First-principles data

Formula & Space group & Functional & Magnetic moment per atom [Bohr magnetons per atom] \\
\hline
PtCo$_3$ & I4/mmm, No. 139 & DFT (r2SCAN) & 1.56 \\